When Pt2PdCs2S4 (C2/m, No. 12) is calculated with DFT (LDA) (remark: doubtful: it includes the strain energy of another functional's geometry), the Cs2Pt3S4–Cs2Pd3S4 mixing energy (Fmmm endmembers as reference) is -3.508 meV/atom.